Simulation summary

Crystal & Case & Functional & Remark & Result \\
\hline
(2×2)-O/Ru(0001) (0.25 ML, hcp hollow) & surface Ru atom (bonded to H and 9 Ru; 1.2 Å below the adsorbate-free surface's top heavy atom; one of 2 alike) beside reacted GaEt3 (split into C4H10Ga (on Ru) and C2H5 (on Ru)), surface coverage 0.99 nm⁻² & r2SCAN on r2SCAN+rVV10 geometries & other products may be lower & Ru Bader charge (ground state) 0.03 e; QTAIM charge of Ru in the presence of the core hole, including the hole's charge -0.25 e \\
bare RuAl(110) & surface Ru atom (bonded to 6 Al and 4 Ru, and to Cl of the adsorbate; 0.2 Å above the adsorbate-free surface's top heavy atom; one of 4 alike) beside intact adsorbed WCl5, coverage 1.00 per nm² & r2SCAN on r2SCAN+rVV10 geometries & at best metastable, as a reacted form is lower & Ru Bader charge (ground state) -1.40 e; ground-state spin moment on the ruthenium atom -0.22 μ_B \\